pristine cobalt (0001) substrate, Ru atom (bonded to 8 C, and to 3 Co of the surface) of intact adsorbed (benzene)(1,3-cyclohexadiene)ruthenium, 1.19 nm⁻² coverage
functional: r2SCAN ΔSCF on r2SCAN+rVV10 geometries
remark: not checked against measurements; partly dissociated, with a bond stretched by over 18%; less sure for a transition metal in a compound
core-level Ru 3d5/2 binding-energy shift (relative to Ru bonded to 10 C in gaseous Ru(C6H6)(chd), after adding the adsorbate-free surface's work function): -0.49 eV
initial-state part of the Ru 3d5/2 shift (relative to Ru bonded to 10 C in gaseous Ru(C6H6)(chd), after adding the adsorbate-free surface's work function): 1.97 eV
final-state (screening) part of the Ru 3d5/2 shift (relative to Ru bonded to 10 C in gaseous Ru(C6H6)(chd), after adding the adsorbate-free surface's work function): -2.46 eV

bare RuAl(110), Ru atom (bonded to 7 C, and to 2 Al and Ru of the surface) of intact adsorbed (2,4-dimethylpentadienyl)(ethylcyclopentadienyl)ruthenium, coverage 1.00 per nm²
functional: RPBE ΔSCF on r2SCAN+rVV10 geometries
remark: not checked against measurements; partly dissociated, with a bond stretched by over 18%; less sure for a transition metal in a compound
core-level Ru 3d5/2 binding-energy shift (relative to Ru bonded to 10 C in gaseous Ru(EtCp)(dmpd), after adding the adsorbate-free surface's work function): -1.08 eV

hydroxylated monoclinic ZrO2(-111), with 4.5 bridging OH per nm², Ru atom (bonded to 7 C) of intact adsorbed tricarbonyl(1,3-cyclohexadiene)ruthenium, coverage 0.75 per nm²
functional: r2SCAN ΔSCF on r2SCAN+rVV10 geometries
remark: not checked against measurements; less sure for a transition metal in a compound
core-level Ru 3d5/2 binding-energy shift (relative to Ru bonded to 7 C in gaseous Ru(chd)(CO)3): -0.45 eV
initial-state part of the Ru 3d5/2 shift (relative to Ru bonded to 7 C in gaseous Ru(chd)(CO)3): 0.50 eV
final-state (screening) part of the Ru 3d5/2 shift (relative to Ru bonded to 7 C in gaseous Ru(chd)(CO)3): -0.95 eV

pristine tungsten (110) substrate, Ru atom (bonded to 6 C, and to 4 W of the surface) of intact adsorbed RuCp2, 0.88 nm⁻² coverage
functional: PBEsol ΔSCF on r2SCAN+rVV10 geometries
remark: not checked against measurements; partly dissociated, with a bond stretched by over 18%; less sure for a transition metal in a compound
core-level Ru 3d5/2 binding-energy shift (relative to Ru bonded to 10 C in gaseous RuCp2, after adding the adsorbate-free surface's work function): -1.01 eV

bare Si₀.₅Ge₀.₅(100) in the p(2×2) buckled-dimer reconstruction, Ru atom (in O3Ru; bonded to 3 O, and to Si and 2 Ge of the surface) of reacted RuO4 (split into ORu (on Ge and Si), 2 × O (on Ge and Si) and O (on Si)), 0.82 nm⁻² coverage
functional: HSE06 ΔSCF on r2SCAN+rVV10 geometries
remark: not checked against measurements; one random arrangement of the alloy; other products may be lower; less sure for a transition metal in a compound
ruthenium 3d5/2 core-electron binding energy shift (ΔCEBE) from Ru bonded to 4 O in gaseous RuO₄: -11.76 eV

pristine aluminum (111) substrate, Ru atom (bonded to 4 O) of intact adsorbed RuO4, 0.91 nm⁻² coverage
functional: RPBE ΔSCF on r2SCAN+rVV10 geometries
remark: not checked against measurements; at best metastable, as a reacted form is lower; less sure for a transition metal in a compound
XPS chemical shift of Ru 3d5/2 vs. Ru bonded to 4 O in RuO₄(g) (adsorbate-free surface work function added): -9.09 eV

pristine iridium (111) substrate, Ru atom (in O3Ru; bonded to 3 O, and to Ir of the surface) of the adsorbed product of the step RuO4 → RuO3* + O*, 0.98 nm⁻² coverage
functional: r2SCAN ΔSCF on r2SCAN+rVV10 geometries
remark: not checked against measurements; the product may have lower forms; less sure for a transition metal in a compound
XPS chemical shift of Ru 3d5/2 vs. Ru bonded to 4 O in RuO₄(g) (adsorbate-free surface work function added): -8.11 eV
initial-state Ru 3d5/2 binding energy shift (vs. Ru bound to 4 O in gaseous RuO₄, work function of the adsorbate-free surface added): -3.80 eV
final-state (FS) term of the Ru 3d5/2 CLS (ref. Ru bound to 4 O in RuO₄ gas, adsorbate-free surface WF added): -4.31 eV

α-cristobalite SiO₂ (101) with silanol number α_OH = 4.9 nm⁻² (single silanols), Ru atom (in a molecule with no bond to the surface; bonded to 8 C) of intact adsorbed RuCpEt(CO)2, 0.61 nm⁻² coverage
functional: r2SCAN ΔSCF on r2SCAN+rVV10 geometries
remark: not checked against measurements; less sure for a transition metal in a compound
core-level Ru 3d5/2 binding-energy shift (relative to Ru bonded to 8 C in gaseous RuCpEt(CO)2): 0.27 eV
initial-state part of the Ru 3d5/2 shift (relative to Ru bonded to 8 C in gaseous RuCpEt(CO)2): 0.92 eV
final-state (screening) part of the Ru 3d5/2 shift (relative to Ru bonded to 8 C in gaseous RuCpEt(CO)2): -0.65 eV

β-Si3N4(0001) with 6.0 NH2 and 6.0 NH per nm², Ru atom (in a molecule with no bond to the surface; bonded to 10 C) of intact adsorbed (2,4-dimethylpentadienyl)(ethylcyclopentadienyl)ruthenium, coverage 0.67 per nm²
functional: r2SCAN ΔSCF on r2SCAN+rVV10 geometries
remark: not checked against measurements; less sure for a transition metal in a compound
core-level Ru 3d5/2 binding-energy shift (relative to Ru bonded to 10 C in gaseous Ru(EtCp)(dmpd)): -0.59 eV
initial-state part of the Ru 3d5/2 shift (relative to Ru bonded to 10 C in gaseous Ru(EtCp)(dmpd)): 0.09 eV
final-state (screening) part of the Ru 3d5/2 shift (relative to Ru bonded to 10 C in gaseous Ru(EtCp)(dmpd)): -0.68 eV